crystal & case & method & remark & log10 of the forward rate constant in s⁻¹ (200 °C) & log10 of the forward rate constant in s⁻¹ (300 °C) & log10 of the forward rate constant in s⁻¹ (400 °C) & log10 of the backward rate constant in s⁻¹ (300 °C, per site at unit coverages) & log10 of the reaction probability per collision from the gas (300 °C) \\
\hline
the reaction AlBr3* → AlBr2* + Br* on Mo(111) & - & harmonic transition-state theory on rev-vdW-DF2 & this method missed its lab check on barriers & 10.7 & 11.0 & 11.2 & 7.0 & 0.0 \\
reaction Al(hfac)(CH3)2* → Al(CH3)2* + hfac* on Ru(0001) & hfac: hexafluoroacetylacetonate & harmonic transition-state theory on rev-vdW-DF2 & this method missed its lab check on barriers; only an estimate, as no saddle converged; further bonds break past the saddle & 5.5 & 7.1 & 8.2 & 11.3 & 0.0 \\